We ran r²SCAN on an O atom (bonded to 3 In and 1 Ga; 2.82 Å from the defect) at an O vacancy (charge +2; the missing O was bonded to 1 In and 2 Zn; nearest metals Zn at 1.9 Å, Zn at 2.3 Å, In at 2.4 Å, Zn at 3.3 Å and In at 3.3 Å) in InGaZnO4 (amorphous, quench rate = 270 K/ps) (remark: such values missed their lab check; a learned potential made the glass) and found that its electric quadrupole coupling constant C_Q of the O-17 nucleus is -2.73 MHz and its asymmetry ηQ of the quadrupole coupling tensor is 0.49.